DFT results

| crystal | symmetry | system | functional | remark | result |
|---|---|---|---|---|---|
| Ti | P63/mmc | open step along [1-100] on the (0001) surface, unreconstructed, one layer high, from the vicinal (11-27) surface with terraces 5.1 Å wide, mean of two alternating steps | r2SCAN+rVV10 on rescaled PBEsol geometries | this method missed its lab check | formation energy per step-edge period 538 meV; ledge energy per unit length 106.1 meV/Å |
| NiSi2 | - | open step along [11-2] on the (111) surface, fluorite structure, unreconstructed, terrace ending in a whole Si-Ni-Si layer, one layer high, from the vicinal (375) surface with terraces 9.5 Å wide, third lowest-energy edge termination in PBEsol at midway chemical potentials, whose least coordinated atom is Ni with 4 neighbours, with 1 fewer Si atom per period than the crystal and its terraces would have | LDA on rescaled PBEsol geometries | the same calculation in r2SCAN+rVV10 missed its lab check | E$_{step}$ per period (μ halfway between the pure-element limits) 1469 meV; E$_{step}$ per unit length (μ midway between the pure-element limits) 223.7 meV/Å; nickel-rich step-edge formation energy per repeat (μ_Ni at its pure-element value) 1124 meV; silicon-rich step-edge formation energy per repeat (μ_Si at its pure-element value) 1814 meV |
| Pt | Fm-3m | step along [010] on the (100) surface, unreconstructed, one layer high, from the vicinal (401) surface with terraces 7.8 Å wide | r2SCAN+rVV10 on rescaled PBEsol geometries | this method missed its lab check | formation energy per step-edge period 236 meV; ledge energy per unit length 59.9 meV/Å |
| Co | Fm-3m | open step along [11-2] on the (111) surface, unreconstructed, one layer high, from the vicinal (243) surface with terraces 7.3 Å wide | RPBE on rescaled PBEsol geometries | the same calculation in r2SCAN+rVV10 missed its lab check | formation energy per step-edge period 764 meV; ledge energy per unit length 175.5 meV/Å |